MnFe2O5 (Cmcm, orthorhombic) was studied in r2SCAN+U, where its volume equals 11.0 Å^3/atom.

NbMo2Tc3 (P-3m1, trigonal) was studied in r2SCAN+rVV10, where its net magnetic moment μ equals 0.00 μ_B/atom.

Within DFT-r2SCAN, ScGa2RhO6 (P-1, triclinic) is found to have a B0 of 170 GPa.

LiNbO3-type FeScO3 (R3c) was studied in r2SCAN+U, where its B0 equals 195 GPa.

Within r2SCAN with the gap of G₀W₀@r2SCAN, with independent particles, NaLiYScSeS3 (R3m, rhombohedral) (gap: G0W0, wavelength: 193, period: 100, width: 30, height: 150) is found to have an optical constant n of the film at a wavelength of 193 nm of 2.27 and a thin-film extinction coefficient (k) at λ = 193 nm of 1.32.

Within r2SCAN+rVV10, BaSr3Zn4Sn19 (R3c, rhombohedral) is found to have a phonon thermal conductivity κph in the direction where it is highest, from the Boltzmann equation with r2SCAN at room temperature of 0.62 W/(m K).

Within G₀W₀@r2SCAN, SnBi (Fm-3m, cubic) is found to have a G0W0 electron lifetime at 2 eV of 8.5 fs, an electron IMFP at 2 eV (G0W0) of 14.6 nm, an electron IMFP at 5 eV (G0W0) of 3.6 nm, a τh at 2 eV (G₀W₀) of 6.5 fs and a hole IMFP at 2 eV (G0W0) of 7.3 nm.

Within r2SCANh, Al2Zr5O13 (P2/m) is found to have a computed lowest direct bandgap of 4.79 eV, a computed fundamental gap including spin–orbit effects of 4.76 eV, a theoretical density of 3.37 g/cc and an energy relative to competing phases of 284 meV/atom.

Ga5As5H5IBr4 (Pmn21, orthorhombic) was studied in r2SCAN+rVV10, where its formation enthalpy equals -0.41 eV atom⁻¹.

Within DFT-r2SCAN, a (100) slab of Tl2MgNiGaAl9F36 (P-1, triclinic) is found to have a specific surface energy of 0.77 J/m2.

AcBi2 (C2/m, monoclinic) was studied in r2SCAN+rVV10, where its G equals 23 GPa and its Young's modulus E equals 59 GPa.

(NO)(CO2)(BF4) (P21/m, monoclinic) was studied in BSE on r2SCAN, where its linear dichroism at the N 1s absorption edge equals 25.68 Mb and its Bethe-Salpeter exciton binding energy Eb of the first N 1s absorption peak equals 8.6 eV.